First-principles data

r²SCAN+SOC gives Hf2Zr2Ti3N7 (R3m, rhombohedral) a density of electronic states g(E) within roughly 0.4 eV on either side of the Fermi level of 0.359 states/eV per atom.

r²SCAN predicts that HfZrTi4N6 (P3m1, trigonal) has a density of electronic states g(E) within roughly 0.4 eV on either side of the Fermi level of 0.393 states/eV per atom.

r²SCAN gives Mg_{Au}^0 (3-fold site) in MgAuP (P3m1, trigonal) (24-atom cell) a density of electronic states g(E) within roughly 0.4 eV on either side of the Fermi level of 0.176 states/eV per atom.

GGA-PBEsol predicts that v_{Zr}^0 in YZrSe3 (P-1, triclinic) (30-atom cell) has a density of electronic states g(E) within roughly 0.4 eV on either side of the Fermi level of 0.298 states/eV per atom.

GGA-PBEsol gives Zr_{Np} in rock-salt neptunium monotelluride (1 in 16) a density of electronic states g(E) within roughly 0.4 eV on either side of the Fermi level of 3.218 states/eV per atom, a near-E_F spin polarization of 85.08 %, a total magnetic moment per cell of 66.95 μ_B and a maximum local spin moment of 3.908 μ_B.

r²SCAN+SOC predicts that molybdenum mononitride (P3m1, trigonal) has a density of electronic states g(E) within roughly 0.4 eV on either side of the Fermi level of 0.552 states/eV per atom.

HSE predicts that Nb2Mn3Al (P63/mmc) has a density of electronic states g(E) within roughly 0.4 eV on either side of the Fermi level of 0.574 states/eV per atom, a near-E_F spin polarization of 6.78 % and a maximum local spin moment of 3.916 μ_B.

BEEF-vdW predicts that Te substituting for S (4-fold site) in Zr5S8 (R-3m) (1 in 32) (remark: doubtful: the cells may differ in a second way, such as a distortion that only some of them made, so their differences needn't come from the stated change) has a density of electronic states g(E) within roughly 0.4 eV on either side of the Fermi level of 0.415 states/eV per atom.